First-principles data

crystal & symmetry & case & functional & surface energy [J/m²] \\
\hline
orthorhombic strontium selenogallate & No. 66 & (010) slab, top layer half a plane of Sr, then Se & r2SCAN+rVV10 & 0.54 \\
tetragonal TiAu intermetallic & No. 123 & (001) slab, top layer half a plane of Au, then Ti & r2SCAN meta-GGA & 1.87 \\
BiTaO4 & Pnc2 & (100) surface, ending in half a plane of Bi over O & r2SCAN meta-GGA & 0.55 \\
monoclinic barium antimonide Ba$_2$Sb$_3$ & No. 14 & (010) slab, top layer Sb, then Sb (out of BaSb), Ba (out of BaSb) and Sb & r2SCAN+rVV10 & 0.60 \\
orthorhombic cadmium zinc selenide Cd$_2$ZnSe$_3$ & No. 44 & (100) slab, top layer Cd$_2$ZnSe$_3$, then Cd$_2$ZnSe$_3$ & r2SCAN+rVV10 & 0.48 \\
orthorhombic BaIrIn$_4$ intermetallic & No. 51 & (001) slab, top layer Ba, then 2 In & r2SCAN meta-GGA & 0.66 \\
Cu2HfIn & Fm-3m & (100) surface, ending in half a plane of Cu over HfIn & r2SCAN meta-GGA & 1.79 \\
MgPd4Au3 & I4/mmm & (101) surface, ending in half a plane of Au over Pd, Au, Pd and Mg & r2SCAN meta-GGA & 1.58 \\